Calculated properties

Formula & Symmetry & Method & Fe-site μ_spin magnitude (incl. SOC) [Bohr magnetons] \\
\hline
Sr3Fe2TeO9 & P-3m1 & r2SCAN+U & 3.83 \\